{"compound": "clean NiSi(010) surface (indexed in Pnma with b as the shortest axis)", "system": "surface Si atom (bonded to 4 Ni and Si, and to Cl of the adsorbate; 0.1 Å above the adsorbate-free surface's top heavy atom) beside reacted SiH2Cl2 (split into ClH2Si (on Ni and Si) and Cl (on Si)), surface coverage 0.89 nm⁻²", "method": "PBEsol ΔSCF on r²SCAN+rVV10 geometries", "remark": "its lab check passed, but had no case like this; the thin slab distorts; the surface is metastable, as it has a lower form; other products may be lower", "Si 2p3/2 core-level binding energy relative to E_F (calibrated against one experimental peak) [eV]": 100.03, "Si 2p3/2 CLS relative to the substrate component [eV]": 0.26}
{"compound": "clean Si(100)-p(2×2) with buckled dimers", "system": "Si atom (in SiH3; bonded to 3 H, and to Si of the surface) of reacted SiH3(NMe2) (split into SiH3 (on Si) and C2H6N (on Si)), surface coverage 0.85 nm⁻²", "method": "PBEsol ΔSCF on r²SCAN+rVV10 geometries", "remark": "its lab check passed, but had no case like this; other products may be lower", "E_B(Si 2p3/2) (adsorbate-free surface E_vac = 0, calibrated to one experimental line) [eV]": 104.96, "Si 2p3/2 CLS relative to the substrate component [eV]": 0.62}
{"compound": "β-Si3N4(0001) with 6.0 NH2 and 6.0 NH per nm²", "system": "Si atom (in F2Si; bonded to 2 F, and to N and Si of the surface) of reacted SiF2 (turned into F2H2NSi (with NH2 from the slab, on Si)), coverage 0.67 per nm²", "method": "HSE06 ΔSCF on r²SCAN+rVV10 geometries", "remark": "its lab check passed, but had no case like this; other products may be lower", "E_B(Si 2p3/2) (adsorbate-free surface E_vac = 0, calibrated to one experimental line) [eV]": 106.08, "Si 2p3/2 CLS relative to the substrate component [eV]": 1.40}
{"compound": "α-cristobalite SiO2(101) with 2.4 OSiMe3 and 2.4 OH per nm²", "system": "surface Si atom (bonded to O and 2 C, and to O of the adsorbate; 1.2 Å below the adsorbate-free surface's top heavy atom) beside reacted butanal (turned into C5H11O (with CH3 from the slab, on Si)), coverage 0.61 per nm²", "method": "HSE06 ΔSCF on r²SCAN+rVV10 geometries", "remark": "its lab check passed, but had no case like this; one of several forms of this termination; other products may be lower", "E_B(Si 2p3/2) (adsorbate-free surface E_vac = 0, calibrated to one experimental line) [eV]": 106.27, "Si 2p3/2 CLS relative to the substrate component [eV]": -1.60}
{"compound": "clean Si-Co-Si trilayer-terminated CoSi₂(111)", "system": "surface Si atom (bonded to 3 Co and 3 Si, and to Cl of the adsorbate; 0.1 Å below the adsorbate-free surface's top heavy atom) beside reacted SiMe2Cl2 (split into C2H6ClSi (on Co) and Cl (on Co and Si)), surface coverage 0.91 nm⁻²", "method": "RPBE ΔSCF on r²SCAN+rVV10 geometries", "remark": "its lab check passed, but had no case like this; other products may be lower", "Si 2p3/2 core-level binding energy relative to E_F (calibrated against one experimental peak) [eV]": 99.58, "Si 2p3/2 CLS relative to the substrate component [eV]": 0.08}
{"compound": "bare (0001)-oriented ruthenium surface", "system": "Si atom (in C3H9Si; bonded to 3 C, and to Ru of the surface) of the adsorbed product of the step SiMe3(NMe2) → SiMe3* + NMe2*, surface coverage 0.99 nm⁻²", "method": "r²SCAN ΔSCF on r²SCAN+rVV10 geometries", "remark": "its lab check passed, but had no case like this; the product may have lower forms", "Si 2p3/2 core-level binding energy relative to E_F (calibrated against one experimental peak) [eV]": 99.04}